monoclinic Ti₃Rh₂Pt₂ (space group C2/m)
functional: DFT-r2SCAN
plasma frequency: 2.74 eV
rms Fermi velocity: 2.37 ×10⁵ m/s
resistivity times mean free path: 17.8 ×10⁻¹⁶ Ω m²
lowest plasma frequency: 2.52 eV
highest plasma frequency: 2.98 eV
resistivity times mean free path along best axis: 15.9 ×10⁻¹⁶ Ω m²

CaLaGaGe (space group Amm2)
functional: DFT-r2SCAN
plasma frequency: 2.32 eV
rms Fermi velocity: 3.83 ×10⁵ m/s
resistivity times mean free path: 36.5 ×10⁻¹⁶ Ω m²
lowest plasma frequency: 2.09 eV
highest plasma frequency: 2.43 eV
resistivity times mean free path along best axis: 31.0 ×10⁻¹⁶ Ω m²

Y2Rh2Au (space group P4/mbm)
functional: DFT-r2SCAN
plasma frequency: 3.57 eV
rms Fermi velocity: 4.25 ×10⁵ m/s
resistivity times mean free path: 17.4 ×10⁻¹⁶ Ω m²
lowest plasma frequency: 3.38 eV
highest plasma frequency: 3.93 eV
resistivity times mean free path along best axis: 15.7 ×10⁻¹⁶ Ω m²

tetragonal ZrTiCu (space group I4mm)
functional: DFT-r2SCAN
plasma frequency: 3.37 eV
rms Fermi velocity: 3.93 ×10⁵ m/s
resistivity times mean free path: 17.7 ×10⁻¹⁶ Ω m²
lowest plasma frequency: 2.78 eV
highest plasma frequency: 3.63 eV
resistivity times mean free path along best axis: 15.2 ×10⁻¹⁶ Ω m²

monoclinic Y₂ScSb₃ (space group C2/m)
functional: r2SCAN+rVV10
plasma frequency: 2.41 eV
rms Fermi velocity: 7.16 ×10⁵ m/s
resistivity times mean free path: 61.8 ×10⁻¹⁶ Ω m²
lowest plasma frequency: 2.37 eV
highest plasma frequency: 2.44 eV
resistivity times mean free path along best axis: 60.6 ×10⁻¹⁶ Ω m²

tetragonal La₂Ni₃ZnP₄ (space group P-4m2)
functional: DFT-r2SCAN
plasma frequency: 2.92 eV
rms Fermi velocity: 4.05 ×10⁵ m/s
resistivity times mean free path: 25.0 ×10⁻¹⁶ Ω m²
lowest plasma frequency: 2.62 eV
highest plasma frequency: 3.06 eV
resistivity times mean free path along best axis: 23.6 ×10⁻¹⁶ Ω m²

tetragonal Mn₂CoZnN (space group P4/mmm)
functional: DFT-r2SCAN
plasma frequency: 3.58 eV
rms Fermi velocity: 4.13 ×10⁵ m/s
resistivity times mean free path: 17.1 ×10⁻¹⁶ Ω m²
lowest plasma frequency: 3.23 eV
highest plasma frequency: 3.74 eV
resistivity times mean free path along best axis: 15.5 ×10⁻¹⁶ Ω m²

CePu2H8 (space group Immm)
functional: DFT-r2SCAN
plasma frequency: 1.10 eV
rms Fermi velocity: 1.38 ×10⁵ m/s
resistivity times mean free path: 60.0 ×10⁻¹⁶ Ω m²
lowest plasma frequency: 0.09 eV
highest plasma frequency: 1.51 eV
resistivity times mean free path along best axis: 35.2 ×10⁻¹⁶ Ω m²

orthorhombic Ba₂Pd₅Ge₄ (space group Cmce)
functional: DFT-r2SCAN
plasma frequency: 2.62 eV
rms Fermi velocity: 3.91 ×10⁵ m/s
resistivity times mean free path: 30.1 ×10⁻¹⁶ Ω m²
lowest plasma frequency: 2.03 eV
highest plasma frequency: 3.03 eV
resistivity times mean free path along best axis: 21.9 ×10⁻¹⁶ Ω m²

tetragonal Zr₂Ni₂In (space group P4/mbm)
functional: DFT-r2SCAN
plasma frequency: 3.57 eV
rms Fermi velocity: 3.83 ×10⁵ m/s
resistivity times mean free path: 15.6 ×10⁻¹⁶ Ω m²
lowest plasma frequency: 2.43 eV
highest plasma frequency: 5.14 eV
resistivity times mean free path along best axis: 8.08 ×10⁻¹⁶ Ω m²

orthorhombic Sr₃Zn₂In (space group Cmmm)
functional: DFT-r2SCAN
plasma frequency: 4.49 eV
rms Fermi velocity: 6.01 ×10⁵ m/s
resistivity times mean free path: 16.0 ×10⁻¹⁶ Ω m²
lowest plasma frequency: 4.22 eV
highest plasma frequency: 4.89 eV
resistivity times mean free path along best axis: 13.7 ×10⁻¹⁶ Ω m²

Ca5In4Al (space group P4/mmm)
functional: DFT-r2SCAN
plasma frequency: 5.83 eV
rms Fermi velocity: 9.38 ×10⁵ m/s
resistivity times mean free path: 14.0 ×10⁻¹⁶ Ω m²
lowest plasma frequency: 5.64 eV
highest plasma frequency: 5.92 eV
resistivity times mean free path along best axis: 13.1 ×10⁻¹⁶ Ω m²

AgTa3S6 (space group P63/mcm)
functional: DFT-r2SCAN
plasma frequency: 2.70 eV
rms Fermi velocity: 3.52 ×10⁵ m/s
resistivity times mean free path: 24.0 ×10⁻¹⁶ Ω m²
lowest plasma frequency: 0.86 eV
highest plasma frequency: 3.26 eV
resistivity times mean free path along best axis: 16.6 ×10⁻¹⁶ Ω m²

tetragonal Nb₂PtGa (space group P4/mmm)
functional: DFT-r2SCAN
plasma frequency: 5.77 eV
rms Fermi velocity: 5.33 ×10⁵ m/s
resistivity times mean free path: 8.54 ×10⁻¹⁶ Ω m²
lowest plasma frequency: 4.66 eV
highest plasma frequency: 6.25 eV
resistivity times mean free path along best axis: 7.55 ×10⁻¹⁶ Ω m²

La2Ni4AgGe3 (space group P-4m2)
functional: DFT-r2SCAN
plasma frequency: 3.94 eV
rms Fermi velocity: 3.85 ×10⁵ m/s
resistivity times mean free path: 13.2 ×10⁻¹⁶ Ω m²
lowest plasma frequency: 2.97 eV
highest plasma frequency: 4.34 eV
resistivity times mean free path along best axis: 11.0 ×10⁻¹⁶ Ω m²

orthorhombic Y₃Ir₃In₂Sn (space group Amm2)
functional: DFT-r2SCAN
plasma frequency: 3.22 eV
rms Fermi velocity: 3.63 ×10⁵ m/s
resistivity times mean free path: 18.8 ×10⁻¹⁶ Ω m²
lowest plasma frequency: 2.37 eV
highest plasma frequency: 4.33 eV
resistivity times mean free path along best axis: 11.2 ×10⁻¹⁶ Ω m²